InP (F-43m) at a substitutional Pb doping level of 3.1×10²⁰ cm⁻³ (In-site dopant fraction x = 1.56%), neutral dopants in a periodic supercell, lattice constants fixed at the undoped r2SCAN+rVV10 values, without SOC
functional: TASK on r2SCAN geometries
remark: not checked against measurements
computed mean energy of the minority-spin Pb s level in the gap (above the valence band edge): 1.59 eV
computed bottom of the minority-spin Pb s level in the gap (above the valence band edge): 1.51 eV
computed top of the minority-spin Pb s level in the gap (above the valence band edge): 1.64 eV
filling of the minority-spin Pb s level in the gap: 0.0 %
share on Pb of the minority-spin Pb s level in the gap: 28 %